CrPO5 (Cc) / DD-r²SCANH / calculated largest gap near EF: 3.591 eV / calculated E_LUMO − E_HOMO: 3.591 eV / maximum spin magnetic moment on a single atom: 1.029 μ_B
Li2ZnGeS4 (Pc), Sn substituting for Ge, 1 in 4 / PBEsol / calculated largest gap near EF: 2.561 eV / calculated E_LUMO − E_HOMO: 2.561 eV; vs measured: undoped Li2ZnGeS4 (β, monoclinic, Pc): band gap 3.49 eV